DFT results

We ran PET-MAD, harmonic, on a structure that the potential relaxed and DFT didn't on Sc2SnO5 (C2/c) and found that its lowest zone-center optical phonon frequency (MLIP, imaginary shown as negative) is 137 cm-1, its ML-potential frequency of the top Gamma-point phonon excluding the LO shift is 708 cm-1, its minimum phonon frequency over cell-doubling q-points with a machine-learned interatomic potential (negative values denote imaginary frequencies) is 64 cm-1, its largest imaginary phonon frequency from a machine-learning potential (given as negative, 0 if none) is 0 cm-1, its maximum phonon frequency (machine-learning potential) is 763 cm-1 and its mean phonon frequency ⟨ω⟩ (MLIP) is 369 cm-1. When PtMoS4 (P6_3/mmc) is calculated with r²SCAN+rVV10, the cell volume per atom is 19 Å³/atom. When LiBiSe2 (P3m1) is calculated with r²SCAN+rVV10, the formation energy from the elements is -0.8 eV per atom. We ran DFT (r2SCAN) on In2C (P2/m) and found that its cell volume per atom is 21 Å³/atom. We ran DFT (r2SCAN) on MnGe2O6 (P4_2/mnm) and found that its formation energy from the elements is -1.9 eV per atom. When Zr2WN4 (P6_3/m) is calculated with hybrid DFT (HSE06), the magnetic moment per atom is 0.0 μB/atom. We ran DFT (r2SCAN) on AgPt2S3 (P-3m1) and found that its formation energy from the elements is -0.4 eV per atom. We ran DFT-PBEsol on NbWFe4 (P63mc) and found that its shear modulus μ is 132 GPa and its elastic modulus is 340 GPa. We ran DFT (r2SCAN) on the (211) ZrNb3Fe8 surface (I-42d) and found that its surface formation energy is 2.6 J m⁻². When Mn3TiN3 (Pmmm) is calculated with DFT (r2SCAN), the formation energy from the elements is -0.9 eV per atom. We ran r²SCAN+rVV10 on Si3S7 (P1) and found that its formation energy from the elements is -0.7 eV per atom. We ran r²SCAN+U on Ni2WO6 (P-3) and found that its largest atomic magnetic moment is 1.71 Bohr magnetons, its magnetization is 0.11 T and its energy gain of the FM state over the most stable alternative spin configuration is -9 meV per magnetic atom. When Pb2Fe2O5 (Ima2) is calculated with r²SCAN+U, the magnetic moment per atom is 0.0 μB/atom. We ran r²SCAN+U on Fe2MoO6 (Pbcn) and found that its cell volume per atom is 13 Å³/atom. We ran r²SCAN+U on InGaV2O6 (P-6m2) and found that its formation energy from the elements is -2.1 eV per atom. When CoCrF7 (C2/m) is calculated with HSE06+D3, the calculated electronic band gap is 3.0 eV. We ran r²SCAN+rVV10 on PtSnO (P2_1/c) and found that its formation energy from the elements is -1.0 eV per atom. We ran DFT (r2SCAN) on the (210) surface of Mo3Fe2C (P4132) and found that its work function φ is 4.1 eV. When YScHfSe5 (C2) is calculated with r²SCAN+rVV10, the formation energy from the elements is -1.9 eV per atom. We ran AFQMC on cohesion (against r²SCAN) on ZnMo2O7 (P1) and found that its ΔE_coh (AFQMC − DFT) is -0.02 eV per atom. We ran r²SCAN, harmonic on Ni4AlSi3 (P-6m2) and found that its r2SCAN-calculated lowest optical vibrational frequency at Γ (minus sign for imaginary modes) is 67 cm-1, its ω_max(Γ) (r2SCAN, no LO-TO splitting) is 408 cm-1, its ω_min at cell-doubling q-points (r2SCAN, negative if imaginary) is 13 cm-1, its softest unstable phonon frequency calculated with the r2SCAN functional (negative, or 0 if there is none) is 0 cm-1, its highest r2SCAN phonon frequency is 436 cm-1 and its average phonon frequency ⟨ω⟩ calculated with r2SCAN is 246 cm-1. When SrVO3 (P-3m1) is calculated with DFT (r2SCAN), the bulk elastic modulus is 164 GPa. We ran DD-r²SCANH on calcite-type aluminum orthoborate (R-3c) and found that its DD-r2SCANH minimum direct gap minus fundamental gap is 0.11 eV. We ran hybrid DFT (HSE06) on Gd2GeO5 (P2_1/c) and found that its calculated smallest direct band-gap energy Eg,dir is 5.63 eV and its calculated fundamental gap including spin–orbit effects is 5.62 eV. We ran DFT (r2SCAN) on the (10-1) surface of Li2Ca2NdYF12 (P1) and found that its surface formation energy is 0.7 J m⁻². When the (21-31) Bi6IrO12 surface (R-3) is calculated with DFT (r2SCAN) (remark: perhaps lowered by a distortion), the surface formation energy is 0.4 J m⁻². When Y2Ti3B2 (P2/m) is calculated with PET-OMat, harmonic, on a structure that the potential relaxed and DFT didn't, the lowest zone-center optical phonon frequency (MLIP, imaginary shown as negative) is 12 cm-1, the ML-potential frequency of the top Gamma-point phonon excluding the LO shift is 780 cm-1, the minimum phonon frequency over cell-doubling q-points with a machine-learned interatomic potential (negative values denote imaginary frequencies) is -91 cm-1, the largest imaginary phonon frequency from a machine-learning potential (given as negative, 0 if none) is -91 cm-1 and the maximum phonon frequency (machine-learning potential) is 784 cm-1. When NbFeB (P-62m) is calculated with DFT (r2SCAN), the magnetic moment per atom is 0.1 μB/atom. We ran r²SCAN+U on LiCuZnMn3O8 (P213) and found that its magnetic moment per atom is 0.6 μB/atom. We ran DFT (r2SCAN) on LiLa2Cr3O6(CO3)2 (P-1) and found that its mass per unit volume is 4.83 g/cm^3, its decomposition energy ΔEd (compound minus competing phases) is 24 meV/atom and its cohesive energy of the solid is 6.01 eV per atom. When Mg3WP4 (P-6m2) is calculated with r²SCAN+rVV10, the calculated electronic band gap is 0.0 eV. We ran DFT (r2SCAN) on the (112) Fe3Pt4Cu surface (P4/mmm) and found that its surface formation energy is 1.8 J m⁻².